{"formula": "RbNa3Mg4F12", "sg": "Pmc21", "xc": "r²SCAN", "formation energy [eV/atom]": -3.50}
{"formula": "LiBiTe2", "sg": "Fdd2, no. 43", "xc": "r²SCAN", "formation energy [eV/atom]": -0.57}
{"formula": "NaGaOSe", "sg": "P-62m, no. 189", "xc": "r²SCAN", "formation energy [eV/atom]": -1.53}
{"formula": "Cs4Th3O8", "sg": "C2/m", "xc": "r²SCAN", "formation energy [eV/atom]": -2.85}
{"formula": "Sb2SiPO8Te(PO4)", "sg": "P21/m", "xc": "r2SCAN+rVV10", "formation energy [eV/atom]": -2.01}
{"formula": "Li8SrAg", "sg": "R-3m", "xc": "r²SCAN", "formation energy [eV/atom]": -0.01}
{"formula": "KAlF4", "sg": "Cmcm, no. 63", "xc": "r2SCAN+rVV10", "formation energy [eV/atom]": -3.69}
{"formula": "Hg2Nb2O7", "sg": "I4_1md, no. 109", "xc": "r²SCAN", "formation energy [eV/atom]": -2.00}
{"formula": "Li3H2F", "sg": "Immm, no. 71", "xc": "r2SCAN+rVV10", "formation energy [eV/atom]": -1.37}
{"formula": "Ba2IrGa", "sg": "Amm2, no. 38", "xc": "GGA-PBE", "formation energy [eV/atom]": -0.34}
{"formula": "LiAgAl2", "sg": "Fm-3m, no. 225", "xc": "r²SCAN", "formation energy [eV/atom]": -0.11}
{"formula": "K2HfCl6", "sg": "I4/m, no. 87", "xc": "r2SCAN+rVV10", "formation energy [eV/atom]": -2.32, "experiment": "K2HfCl6 (Fm-3m): formation enthalpy = -1957 kJ/mol, or -2.254 eV/atom (298 K)"}
{"formula": "Ba2MnZnSb2F2", "sg": "P-4m2, no. 115", "xc": "r²SCAN", "formation energy [eV/atom]": -2.05}
{"formula": "ZnIn2Cl4", "sg": "Pnma, no. 62", "xc": "r2SCAN+rVV10", "formation energy [eV/atom]": -1.18}
{"formula": "Mg3Pt2AuH3", "sg": "Pmmm, no. 47", "xc": "r²SCAN", "formation energy [eV/atom]": -0.47}
{"formula": "BiIn3O6", "sg": "R3, no. 146", "xc": "r²SCAN", "formation energy [eV/atom]": -1.65}